With r²SCAN, we obtain for the (113) surface of Fe3Ir8 [C2/m] (ending in Fe3Ir8 over Fe3Ir8) an on-site magnetic moment μ of the outermost Fe atoms of 3.34 μB.